Formula  Method  Remark  Result
4H-SiC with aluminum doping of 10^19.25 cm⁻³ for a growth temperature of 1900 °C and an anion share of 0.8  VASP (PBEsol with hybrid band edges)  -  log10 of the holes per cm³ 16.84; acceptor level 0.354 eV; log10 of the compensating charge per cm³ 16.08; log10 of the solubility per cm³ 19.93; supersaturation -0.499 eV
WS₂ doped to 10^20.6 cm⁻³ with niobium, grown at 1100 °C in 10^−3.5 bar of hydrogen with the anion chemical potential a fraction 0.75 of the way from the anion-poor to the anion-rich limit, and subsequently annealed at 425 °C  Ours   (r2SCAN)  hydrogen from H2 or its compound with the anion, whichever gives it the lower chemical potential  log10 of the holes per cm³ 20.60; supersaturation -0.184 eV
GaAs doped to 10^17.23 cm⁻³ with beryllium, grown at 650 °C in 10^−1 bar of hydrogen with the anion chemical potential a fraction 0.57 of the way from the anion-poor to the anion-rich limit, and subsequently annealed at 550 °C  VASP (PBEsol)  -  log10 of the holes per cm³ 17.21; log10 of the solubility per cm³ 20.61; supersaturation -1.11 eV
boron-doped diamond (C) with [B] = 10^19 cm⁻³ grown at 1700 °C  VASP (PBEsol)  -  log10 of the holes per cm³ 17.73; supersaturation -1.09 eV
SnSe:Na ([Na] = 10^18.65 cm⁻³, growth temperature 300 °C, anion share 1)  Ours   (r2SCAN)  -  log10 of the holes per cm³ 19.39; log10 of the solubility per cm³ 19.93; supersaturation -0.233 eV
ZnTe:As ([As] = 10^20.1 cm⁻³, growth temperature 1000 °C, anion share 0.1)  VASP (PBEsol with hybrid band edges)  -  log10 of the holes per cm³ 19.86; acceptor level 0.0495 eV; log10 of the compensating charge per cm³ 19.7; supersaturation 0.175 eV
Ga-doped Si with a doping level of 10^20.22 cm⁻³ and a growth temperature of 1200 °C  VASP (PBEsol with hybrid band edges)  -  log10 of the holes per cm³ 20.22; acceptor level 0.0431 eV; supersaturation 0.107 eV
Ga-doped Ge with a doping level of 10^20.29 cm⁻³ and a growth temperature of 550 °C  Ours   (r2SCAN)  -  log10 of the holes per cm³ 20.29
CuI, doped with 10^20.7 cm⁻³ Li and 10^19.5 cm⁻³ Ag, grown at 300 °C with anion share 0.2  VASP (PBEsol with hybrid band edges)  -  log10 of the holes per cm³ 18.08; acceptor level 0.150 eV; log10 of the compensating charge per cm³ 18.27
GaSe doped to 10^18.65 atoms/cm³ with phosphorus and to 10^16 atoms/cm³ with oxygen (grown at 400 °C, anion share 1)  VASP (PBEsol with hybrid band edges)  -  log10 of the holes per cm³ 16.68; acceptor level 0.273 eV; log10 of the compensating charge per cm³ 16.46; supersaturation 0.815 eV